First-principles data

According to PBEsol on HSE06 geometries, Mg_Si in 3C-SiC (F4̄3m, No. 216) (3C polytype, charge -1, spin 1/2, about C3v symmetry, nucleus: C with 4 Si at 1.88 to 1.89 Å, 2.89 Å from the atom with the most spin, mean of 3 alike) has an isotropic ¹³C hyperfine coupling constant of 9.73 MHz, a dipolar part of the ¹³C hyperfine interaction, (A∥ − A_iso)/2 of 5.59 MHz and a ∫(ρ↑ − ρ↓) dV over the atom's Voronoi cell of 0.052 electrons.